Simulation summary

Within r2SCAN, against HSE06's band edges, Ag on Zn's site in Er2ZnS4 (Pnma) (remark: 4f levels left out) is found to have an acceptor charge transition level referenced to the VBM of 0.73 eV and a min(E_T − E_V, E_C − E_T) for the deepest defect level of 0.73 eV.

The Zn_Ga defect in Ga3CuAs2Te2 (P-4m2, No. 115) was studied in a hydrogen-like model (on r2SCAN+rVV10's band mass) (remark: a hydrogen-like estimate), where its acceptor charge transition level referenced to the VBM equals 0.04 eV and its min(E_T − E_V, E_C − E_T) for the deepest defect level equals 0.04 eV.

Within r2SCAN, against HSE06's band edges, the Pd_Cu defect in GaIn2Cu3Se6 (C2, No. 5) is found to have an acceptor charge transition level referenced to the VBM of 0.91 eV and a min(E_T − E_V, E_C − E_T) for the deepest defect level of 0.04 eV.

The Ga_Ti defect in ilmenite-type magnesium titanium trioxide was studied in r2SCAN, against HSE06's band edges, where its acceptor charge transition level referenced to the VBM equals 1.31 eV and its min(E_T − E_V, E_C − E_T) for the deepest defect level equals 1.31 eV.

The Li_Zn defect in Zn4CdSe4S (Imm2, No. 44) was studied in r2SCAN, against HSE06's band edges, where its acceptor charge transition level referenced to the VBM equals 0.19 eV and its min(E_T − E_V, E_C − E_T) for the deepest defect level equals 0.19 eV.

Within r2SCAN+rVV10, against HSE06's band edges, the O_i defect in PdSiSe3 (C2/m, No. 12) is found to have an acceptor charge transition level referenced to the VBM of 1.49 eV and a min(E_T − E_V, E_C − E_T) for the deepest defect level of 0.34 eV.

Within r2SCAN, against HSE06's band edges, the In_Ti defect in TiZr2O6 (P42/mnm, No. 136) is found to have an acceptor charge transition level referenced to the VBM of 0.33 eV and a min(E_T − E_V, E_C − E_T) for the deepest defect level of 0.33 eV.

Cu on Mg's site in BaMgBiF (P4/nmm) was studied in r2SCAN+rVV10, against HSE06's band edges, where its acceptor charge transition level referenced to the VBM equals 0.25 eV and its min(E_T − E_V, E_C − E_T) for the deepest defect level equals 0.25 eV.